crystal; symmetry; system; functional; remark; result
polar Pca2₁ phase of Hf0.5Zr0.5O2 with 3.12 cat.% Sr and compensating vacancies on 1.56% of O sites; -; clamped to the polar phase's (001) plane at 0% biaxial strain, in its own lowest orientation, one quasi-random Zr16Hf15SrO63 cell; DFT-PBEsol; not checked against measurements; relative energy with respect to the ferroelectric Pca2_1 film 0.0 meV per formula unit
monoclinic ZrO2; P21/c; La at the Zr position paired with N at the O position, charge +3, spin 1/2, on the O site with 3 Zr at a mean 2.09 Å, about C1 symmetry, nucleus: La with 6 O at 2.21 to 2.43 Å and 1 N at 3.00 Å, part of the defect, 3.0 Å from the atom with the most spin; DD-PBE0 on HSE06 geometries; -; atomic spin population (Voronoi partitioning) -0.001 electrons
wurtzite ZnO; P63mc; vanadium (V, which isn't a vacancy) on Zn's site, in its lowest form at each charge; DFT-r2SCAN; not checked against measurements; "lowest of the three principal elastic dipole components, charge +2, Fermi level pinned to the VBM (positive = lattice dilation) 4.8 eV; intermediate principal component of the defect elastic dipole in charge state +2, Fermi energy at the valence-band maximum, positive for a defect that expands the host 7.0 eV; elastic dipole tensor, max. principal value (q = +2, E_F at VBM, > 0 for expansion) 7.8 eV"
reaction Si3H8* → SiH3SiH2* + SiH3* on Si-terminated IrSi(011) (axes b < a < c) precovered with 4.4 PF3 per nm²; -; 1.57 nm² cell; r2SCAN+rVV10//rev-vdW-DF2; "the same calculation in rev-vdW-DF2 missed its lab check on clean surfaces' barriers; the surface itself rearranges; a bond is so stretched that an adsorbate may be little more than its pieces; an adsorbed state may be short-lived; further bonds break past the saddle"; reverse barrier referenced to the products adsorbed separately 2.97 eV
clean Ge(100)-p(2×2) with buckled dimers; -; "C atom (bonded to 3 H and C; one of 2 alike) of intact adsorbed AlMe2(OiPr), coverage 0.78 per nm²"; PBEsol ΔSCF on r2SCAN+rVV10 geometries; not checked against measurements; C 1s binding energy shift relative to C bonded to 3 H and C in gas-phase AlMe2(OiPr) -0.92 eV
added boron atom in amorphous Ru50Ta50; -; in one cell, at the highest saddle of the easiest endless path, with nearby atoms Ru 1.97, Ru 2.00, Ru 2.00, Ta 2.25, Ru 2.51 Å away, without zero-point energy; PBEsol on rescaled r2SCAN geometries; "not checked against measurements; a learned potential made the glass"; "permeation activation energy of boron per atom, relative to α-rhombohedral B 0.87 eV; activation energy for diffusion 2.25 eV"
the reaction Ru(CH2CHCHCH2)(PhEt)* + O* → Ru(CH2CHCHCH)(PhEt)* + OH* on Ru(10-15) precovered with 5.9 O per nm²; -; 1.69 nm² cell, PhEt: ethylbenzene; optB88-vdW//rev-vdW-DF2; "the same calculation in rev-vdW-DF2 missed its lab check on clean surfaces' barriers; the layer rearranges into a higher form than its reference, and a lower one may exist; the search may have missed a lower arrangement of the layer"; activation energy relative to the separately adsorbed reactants 1.28 eV
H adatom on free-standing monolayer TiS3; -; -; rev-vdW-DF2; "depends on the cell's size; a carrier spreads over the cell; the same atoms are lower as another defect; not checked against measurements"; binding energy of the free neutral atom to the sheet (positive if bound) 1.73 eV
a-InZnO (In:Zn = 1:2); -; "O atom (bonded to 2 In and 2 Zn; to 2 In and 3 Zn without the defect; 2.99 Å from the defect) at interstitial H (charge -1; as a hydroxyl; nearest metals Zn at 2.4 Å, Zn at 2.5 Å, In at 2.9 Å, Zn at 3.0 Å and In at 3.1 Å)"; HSE06 on r2SCAN geometries; "such values missed their lab check; a learned potential made the glass; it may ionize in a larger cell; metals trap two of the electrons, and in HSE06 such forms are almost never as stable as charge +1; includes a lasting rearrangement of the glass"; ¹⁷O quadrupole coupling constant (C_Q) 3.30 MHz
HfZrO4; Pc; C on O's site next to Y on Hf's site, polar orthorhombic phase, Hf and Zr in alternate (001) planes, charge -1, at a 4-fold site of O, C1 symmetry; PBEsol at r2SCAN's lattice; -; d(C–O) at the defect 1.550 Å
oxygen interstitial close to the amorphous ZrO2/amorphous Al2O3 interface; -; 5.3 Å into the amorphous ZrO2 from interface 1, bonded to 1 O + 2 Zr at charge +2, bonded to 3 Zr at charge -2; DFT-HSE06; "one site in one model; a metastable level; not converged with the cell's size; its depth differs with its charge; this method missed its lab check"; "ε(0/-1) − E_VBM, a-ZrO2 2.52 eV; energy from the 0/-1 transition level up to the amorphous ZrO2 CBM 2.54 eV; ε(0/-1) − E_VBM, a-Al2O3 2.54 eV; energy from the 0/-1 transition level up to the amorphous Al2O3 CBM 2.89 eV"
the reaction N2H4* → 2 NH2* on Mo(321) precovered with 6.3 Br per nm²; -; 1.11 nm² cell; rev-vdW-DF2; this method missed its lab check on clean surfaces' barriers; "barrier height from the adsorbed reactant to the transition state 0.52 eV; reverse barrier referenced to the products adsorbed separately 3.26 eV; E_TS(covered) − E_TS(clean), both relative to the gas phase 0.72 eV"
a-InGaO (In:Ga = 1:1); -; "In atom (neighbours O at 2.01, 2.07, 2.13, 2.15 and 2.30 Å; nearest metal Ga at 3.03 Å; 2.38 Å from the defect) at an O vacancy (charge +2; the missing O was bonded to 3 In and 1 Ga; nearest metals In at 2.4 Å, In at 2.5 Å, Ga at 2.7 Å, In at 2.7 Å and Ga at 3.2 Å)"; LAK ΔSCF on r2SCAN geometries; "not checked against measurements; a learned potential made the glass; the structure isn't a minimum in HSE06; without the cell's charged background, about 0.2 eV higher per unit of positive charge"; In 3d BE shift vs. mean In BE of the defect-free film 0.18 eV
gas-phase ligand exchange CoCp2 + Al(CH3)3 → Co(CH3)Cp + Al(CH3)2Cp; -; -; ωB97M-V//ωB97X-D3(BJ); -; "Eckart tunneling correction at the highest TS on the quartet (S = 3/2) path, 100 °C 1; Eckart tunneling correction at the highest TS on the quartet (S = 3/2) path, 200 °C 1; Eckart tunneling correction at the highest TS on the quartet (S = 3/2) path, 300 °C 1; Eckart tunneling correction at the highest TS on the quartet (S = 3/2) path, 400 °C 1"
gaseous HfMeCl3; -; name: trichloro(methyl)hafnium; G0W0@ωB97X-D3(BJ)//ωB97X-D3(BJ); not checked against measurements; "negative of the energy of occupied level 1 relative to vacuum, counted from the highest, degenerate levels grouped 10.9 eV; negative of the energy of occupied level 2 relative to vacuum, counted from the highest, degenerate levels grouped 12.0 eV; negative of the energy of occupied level 3 relative to vacuum, counted from the highest, degenerate levels grouped 12.3 eV; negative of the energy of occupied level 4 relative to vacuum, counted from the highest, degenerate levels grouped 12.7 eV; negative of the energy of occupied level 5 relative to vacuum, counted from the highest, degenerate levels grouped 13.3 eV; negative of the energy of occupied level 6 relative to vacuum, counted from the highest, degenerate levels grouped 14.0 eV"
hydroxylated α-Al2O3(0001) termination with 15.3 μ-OH/nm²; -; "C atom (in C13H17HfO; bonded to H and 2 C; one of 3 alike) of the adsorbed product of the step O-H* + Hf(MeCp)2Me(OMe) → O-Hf(MeCp)2(OMe)* + CH4, coverage 0.73 per nm²"; HSE06 ΔSCF on r2SCAN+rVV10 geometries; "not checked against measurements; the product may have lower forms"; core-level C 1s binding-energy shift (relative to C bonded to H, 2 C and Hf in gaseous Hf(MeCp)2Me(OMe), a mean over 4 such atoms) -2.67 eV
amorphous In2O3; -; reaction In-O + H2 → In-H + H-O of one molecule with one In-O bond, at one 2.11 Å bond picked as typical, with the attacked In bonded to 5 O, and the leaving O to 4 In at angles of 99°, 117° and 126° to the bond; rev-vdW-DF2 on r2SCAN+rVV10 geometries; "not checked against measurements; a learned potential made the glass; other bonds change too; the search is unsure in glasses with a metal"; pre-reactive complex energy relative to the separated reactants (free molecule and empty glass) 1.37 eV
ligand-exchange pathway from GaH2(CH3) + SiH4 to GaH3 + SiH3CH3 in the gas phase; -; -; r2SCAN-D4//ωB97X-D3(BJ); not checked against measurements; enthalpy of reaction at 298 K -7.9 kJ/mol
amorphous AlOF; -; ligand transfer F* + SiCl(CH3)3 → Cl* + SiF(CH3)3, which hands Cl to a top Al atom (originally bonded to 4 F and 2 O), 1.39 nm² cell; rev-vdW-DF2//r2SCAN+rVV10; "not checked against measurements; one site of one small amorphous model; the starting site has a lower form"; "E_ads before reaction (negative = bound) -0.56 eV; energy of the separated products relative to the separated reactants -0.04 eV; reaction energy before product desorption, relative to the separated reactants -1.15 eV; reaction energy of the product desorption step 1.12 eV"
α-cristobalite SiO2(101) with 4.9 single silanols per nm²; -; "band of the Si-O stretch of OH bonded to Si (mixed with the bend of OH bonded to Si; motion of the slab's own bonds; the lower in wavenumber of 2 such; one mode per cell) at the reacting site before the step O-MoCl4* + H2O → O-MoCl3(OH)* + HCl (earlier: MoCl5 binds at O-H and loses Cl as HCl), 1.6 nm² cell"; rev-vdW-DF2; not checked against measurements; out-of-plane IR intensity per cell 17 km/mol
Al(CH2CHCH2)(CH3)2(ads) → Al(CH3)2(ads) + CH2CHCH2(ads) on Ni2Al3(10-11) with Al termination; -; -; RPBE//rev-vdW-DF2; this method puts whole depositions too far uphill; Δ_rE for separately adsorbed species -0.48 eV
SrF2; Fm-3m; fluorite-type structure, in shear on (001) along [110], other stresses relaxed; DFT-r2SCAN; -; "elastic strain energy per atom at a shear strain of 1.4% 0.3 meV per atom; elastic strain energy per atom at a shear strain of 3.5% 2.0 meV per atom; elastic strain energy per atom at a shear strain of 7% 8.0 meV per atom; elastic strain energy per atom at a shear strain of 10.5% 17.9 meV per atom; elastic strain energy per atom at a shear strain of 14% 31.5 meV per atom; elastic strain energy per atom at a shear strain of 17.5% 48.4 meV per atom"
ruthenium segregated at the Mo(110)∥Si-terminated 3C-SiC(111) coincidence interface; -; one solute atom per 0.84 nm², matched at 6:5 surface cells, rotated by 19.5°, SiC strained by 2.3% and 0.2%; RPBE; "the same calculation in r2SCAN missed its lab check; an idealized interface, with no sites tried inside the SiC; includes a transfer of charge that parted faces wouldn't have"; solute-induced change in the work of separation per solute atom in the Rice-Wang model, solute on the SiC side after fracture (negative = embrittling) 0.04 eV
monoclinic Ga2O3; -; Al at the Ga position paired with Ge at the Ga position, charge +1, on the Ga site with 6 O at 1.94 to 2.07 Å and the Ga site with 4 O at 1.84 to 1.87 Å, atom: Ge with 4 O at 1.77 to 1.78 Å, part of the defect; HSE06 ΔSCF on r2SCAN geometries; such values missed their lab check; Ge 2p XPS chemical shift vs. Ge on the Ga site (q = +1) -0.01 eV